Within r2SCAN+U, Y$_2$MnO$_4$(AsO$_4$) [I$\bar{4}$m2] is found to have a formation energy of -2.62 eV/atom.
Within r2SCAN, Sc$_3$GaN [Cmcm] is found to have a formation energy of -1.20 eV/atom.